Sr2CaSn9 (#123) by r2SCAN -> avg. Bader vol. (Sr) 18.8 Å3, avg. Bader vol. (Ca) 14.6 Å3, avg. Bader vol. (Sn) 31.3 Å3
BaPdAs (#109) by r2SCAN+rVV10 -> avg. Bader vol. (Ba) 25.7 Å3, avg. Bader vol. (Pd) 24.0 Å3, avg. Bader vol. (As) 26.5 Å3
YbSi3 (I4/mmm) by r2SCAN -> avg. Bader vol. (Yb) 14.8 Å3, avg. Bader vol. (Si) 17.8 Å3
Hf2RhSi2 (#127) by r2SCAN -> avg. Bader vol. (Hf) 14.0 Å3, avg. Bader vol. (Rh) 20.5 Å3, avg. Bader vol. (Si) 16.1 Å3
Sc8IrPd2 (C2/m) by r2SCAN -> avg. Bader vol. (Sc) 13.6 Å3, avg. Bader vol. (Ir) 43.2 Å3, avg. Bader vol. (Pd) 37.9 Å3
Ba2LaBiO6 (#14) by r2SCAN -> avg. Bader vol. (Ba) 24.3 Å3, avg. Bader vol. (La) 17.8 Å3, avg. Bader vol. (Bi) 12.4 Å3, avg. Bader vol. (O) 15.3 Å3
MnTe6O13 (#148) by r2SCAN+U -> avg. Bader vol. (Mn) 10.0 Å3, avg. Bader vol. (Te) 17.0 Å3, avg. Bader vol. (O) 14.2 Å3
La2YGaC (#123) by r2SCAN -> avg. Bader vol. (La) 25.1 Å3, avg. Bader vol. (Y) 19.3 Å3, avg. Bader vol. (Ga) 44.0 Å3, avg. Bader vol. (C) 18.5 Å3
Hf3VFe4 (#123) by r2SCAN -> avg. Bader vol. (Hf) 14.0 Å3, avg. Bader vol. (V) 11.5 Å3, avg. Bader vol. (Fe) 16.7 Å3
Ga2Te3 (P21/c) by r2SCAN+rVV10 -> avg. Bader vol. (Ga) 17.6 Å3, avg. Bader vol. (Te) 42.8 Å3
Ca2LaS3 (#71) by r2SCAN -> avg. Bader vol. (Ca) 13.6 Å3, avg. Bader vol. (La) 22.1 Å3, avg. Bader vol. (S) 31.4 Å3
Y2BiRuO8 (#65) by r2SCAN -> avg. Bader vol. (Y) 12.4 Å3, avg. Bader vol. (Bi) 14.3 Å3, avg. Bader vol. (Ru) 10.2 Å3, avg. Bader vol. (O) 14.3 Å3
Y3TeSe2 (P-3m1) by r2SCAN+rVV10 -> avg. Bader vol. (Y) 16.5 Å3, avg. Bader vol. (Te) 39.3 Å3, avg. Bader vol. (Se) 31.6 Å3
Sr2O(CN2) (#166) by r2SCAN -> avg. Bader vol. (Sr) 17.6 Å3, avg. Bader vol. (C) 7.9 Å3, avg. Bader vol. (O) 18.7 Å3, avg. Bader vol. (N) 19.8 Å3
Ca2IrZn3 (#166) by r2SCAN -> avg. Bader vol. (Ca) 13.6 Å3, avg. Bader vol. (Ir) 27.5 Å3, avg. Bader vol. (Zn) 18.5 Å3
ScZn2In (#38) by r2SCAN -> avg. Bader vol. (Sc) 12.2 Å3, avg. Bader vol. (Zn) 18.6 Å3, avg. Bader vol. (In) 24.2 Å3